| Formula | Space group | Case | Method | Remark | Surface energy per unit area [J/m²] |
|---|---|---|---|---|---|
| baddeleyite-type hafnium oxide(010) slab | - | 5.2 Å thick film | PET-OMAD-S+D3(BJ) (machine-learned potential) | - | 3.13 |
| Sc2YN3(010) slab | C2/m | 14.8 Å thick film | RPBE | doubtful: it includes the strain energy of another functional's geometry | 2.11 |
| Ta3Ge2Si4(001) slab | C222 | 13.3 Å thick film | PBE | - | 2.34 |
| Re2SiGe | P21 | (001) surface, 9.7 Å film | PBEsol | - | 2.44 |
| beta-MgPd3 | Pm-3m | (111) surface, 6.8 Å film | WC | doubtful: it includes the strain energy of another functional's geometry | 1.51 |
| AlCrB3(010) slab | Cm | 7.3 Å thick film | PET-OMat-S (machine-learned potential) | - | 2.33 |
| rock-salt MgS | Fm-3m | (001) surface, 7.8 Å film | LDA | doubtful: it includes the strain energy of another functional's geometry | 0.70 |
| Ga5AlAs6(010) slab | Cm | 6.1 Å thick film | r²SCAN | doubtful: it includes the strain energy of another functional's geometry | 0.76 |
| NiRuTa4(100) slab | I422 | 9.4 Å thick film | PBE | - | 2.70 |
| ordered Mg0.5Hg0.5Se(11-20) slab | P3m1 | 6.4 Å thick film | LDA | - | 0.41 |
| NiCoFe(010) slab | Imm2 | 3.5 Å thick film | EAM (force field) | - | 1.89 |
| ordered AlP0.4As0.6(100) slab | I-4m2 | 4.0 Å thick film | r2SCAN+rVV10 | doubtful: it includes the strain energy of another functional's geometry | 0.85 |
| α-zirconium monosilicide(010) slab | Pnma | 3.8 Å thick film | PET-OMat-S (machine-learned potential) | - | 1.84 |
| ZnK4As2(11-20) slab | R-3m | 11.4 Å thick film | PBEsol+D3(BJ) | doubtful: it includes the strain energy of another functional's geometry | 0.51 |
| NiCe2Si3(11-20) slab | P-6m2 | 4.0 Å thick film | r²SCAN | doubtful: it includes the strain energy of another functional's geometry | 1.51 |
| Ti2Hf(11-20) slab | P-6m2 | 11.6 Å thick film | PBEsol | - | 2.11 |